Simulation summary

We ran r2SCAN meta-GGA on Re2Ni2BeSi (rhenium nickel beryllium silicide) (space group Cmcm, No. 63) and found that its elastic shear modulus is 168.1 GPa and its elastic modulus (E) is 426 GPa.
We ran DFT (PBE) on the Tm-Pd-In compound TmPd4In3 (space group Im-3m, No. 229) and found that its bulk modulus B is 109 GPa.
We ran r2SCAN meta-GGA on Hf2Zr (space group Pmma) and found that its formation enthalpy is 0.00 eV/atom.
When TlCrI3 (thallium chromium iodide) (space group C2/c, No. 15) is calculated with r2SCAN meta-GGA, the density is 5.43 g/cm3, the E_hull (compound itself excluded from the hull) is 33 meV per atom and the atomization energy per atom is 2.51 eV/atom.